Computed values

* Ti$_5$Te$_2$Se$_2$ (C2/m), (1 1 0) facet, 10.0 Å thick: DFT (PBEsol) surface energy per unit area 1.44 J/m^2
* monoclinic HfO$_2$ (P2$_1$/c), neutral Li interstitial, supercell size: 24 atoms: r2SCAN meta-GGA theoretical maximum bandgap in the neighbourhood of the Fermi energy 4.449 eV, theoretical energy gap between occupied and unoccupied states 0.000 eV [experiment: undoped HfO2 (monoclinic, P21/c): band gap 5.7 eV]
* Ag2ZnSnS4 (Pmn21), Br substituting for S (site 1 of 3), 1 in 16: r2SCAN meta-GGA lattice constant a 7.916 Å, lattice parameter b 7.166 Å, lattice constant c 6.635 Å, doped-site bond distance d$_{avg}$, averaged over the 4 nearest neighbours 2.810 Å, ΔV$_{atom}$/V$_{atom}$ 2.433 %
* ordered Si$_{0.5}$Ge$_{0.5}$ (P1), neutral Si vacancy (site 4 of 4), supercell size: 32 atoms: DFT (PBE) (remark: doubtful) total spin magnetic moment of the cell 0.235 Bohr magnetons, largest single-site spin moment (m$_{max}$) 0.025 Bohr magnetons
* Al$_2$GaNi$_2$ (P3m1): SevenNet-0 (machine-learned potential) incompressibility 132 GPa
* GeSi$_2$N$_4$ (Pm), neutral Si vacancy (site 1 of 4), supercell size: 28 atoms: DFT (PBEsol) total spin magnetic moment of the cell 4 Bohr magnetons
* ordered In$_{0.4}$Ga$_{0.6}$P (Cm), (0 1 0) facet, 8.0 Å thick: HSE06@PBE ionization energy 5.75 eV
* MgCu4Sn (F-43m), In substituting for Mg, 1 in 4: r2SCAN meta-GGA lattice constant a 7.018 Å, doped-site bond distance d$_{avg}$, averaged over the 16 nearest neighbours 2.966 Å, ΔV$_{atom}$/V$_{atom}$ 1.208 %